DFT results

We ran r²SCAN on Sn3PdY3Ge2 in P-62m, No. 189 and found that its ρ × λ (worst axis) is 30.2 ×10⁻¹⁶ Ω m².

When TiAg2Zn4 in Cmmm is calculated with r²SCAN, the ρ × λ (worst axis) is 15.5 ×10⁻¹⁶ Ω m² and the degree of spin polarization of the current is -11 %.

We ran r²SCAN on BaLaPd2Ga2 in P-3m1 and found that its ρ × λ (worst axis) is 21.5 ×10⁻¹⁶ Ω m².

We ran r²SCAN on Ti8Si2Sb in C2/m and found that its ρ × λ (worst axis) is 48.4 ×10⁻¹⁶ Ω m².